Calculated properties

MgHfIrTl [F-43m] by DFT-PBEsol → lowest zone-center optical phonon frequency (negative if imaginary) 118.1 cm^-1, birefringence Δn (ne − no) 0.000
Ga4AlP4As [Imm2], +0.8% biaxial strain in the (010) plane by DFT-PBEsol → lowest zone-center optical phonon frequency (negative if imaginary) 67.13 cm^-1
HfZrNiS4 [Cm] by PET-OMat-S+D3(BJ) (machine-learned potential) → lowest zone-center optical phonon frequency (negative if imaginary) 97.02 cm^-1
In2BNP2 [Cm], -0.75% uniaxial strain along [001] by DFT (r2SCAN) → lowest zone-center optical phonon frequency (negative if imaginary) 78.48 cm^-1
GeSiC2 [R3m] by DFT-PBEsol → lowest zone-center optical phonon frequency (negative if imaginary) 163.5 cm^-1, mean phonon thermal conductivity κph at a temperature of 300 K 178.3 W/m·K, lattice thermal conductivity parallel to c (300 K) 128.2 W/m·K, lattice thermal conductivity (κxx + κyy + κzz)/3 at 300 K with one isotope per element 229.3 W/m·K
CdZn4Se4Te [Cm] by hybrid DFT (HSE06) → lowest zone-center optical phonon frequency (negative if imaginary) 48.53 cm^-1
ordered SnS1.5Te0.5 [Pm] by rVV10 → lowest zone-center optical phonon frequency (negative if imaginary) 52.89 cm^-1
MgGaScSe2Te2 [C2] by DFT (r2SCAN) → lowest zone-center optical phonon frequency (negative if imaginary) 52.13 cm^-1, direction-averaged optical dielectric constant 6.322, long-wavelength refractive index n∞ averaged over polarisation directions 2.514
Bi2S2Se [R-3m], +1.6% uniaxial strain along [1-100], other dimensions held by r2SCAN+D3(BJ) → lowest zone-center optical phonon frequency (negative if imaginary) 40.60 cm^-1
Mg2Cd5STe6 [R3m], +1.2% biaxial strain in the (0001) plane by DFT-PBEsol → lowest zone-center optical phonon frequency (negative if imaginary) 16.78 cm^-1
Sr4PbSe5 [I4/m], on the lattice of Sr4PbS5 by DFT (r2SCAN) → lowest zone-center optical phonon frequency (negative if imaginary) 54.82 cm^-1, direction-averaged optical dielectric constant 6.315, long-wavelength refractive index n∞ averaged over polarisation directions 2.513, birefringence Δn (ne − no) 0.257
Cu2HgPbS2Te2 [Fmm2] by PET-MAD-S 1.6 (machine-learned potential) → lowest zone-center optical phonon frequency (negative if imaginary) 35.59 cm^-1
RhCuTe4 [P2/m], at 8 GPa by MACE-MPA-0 (machine-learned potential) → lowest zone-center optical phonon frequency (negative if imaginary) 73.28 cm^-1
Cd3In [Pm-3m] by hybrid DFT (HSE06) → lowest zone-center optical phonon frequency (negative if imaginary) 60.43 cm^-1
wurtzite zinc monoselenide [P63mc], -3% biaxial strain in the (10-10) plane by PBEsol+D3(BJ) → lowest zone-center optical phonon frequency (negative if imaginary) 41.17 cm^-1, direction-averaged optical dielectric constant 7.191, long-wavelength refractive index n∞ averaged over polarisation directions 2.682; vs observed: unstrained ZnSe (cubic, F-43m): electronic permittivity 5.9, refractive index 2.6 (single crystal, at 633 nm)
C3BrN [P21/m] by PET-OMAD-S+D3(BJ) (machine-learned potential) → lowest zone-center optical phonon frequency (negative if imaginary) 40.85 cm^-1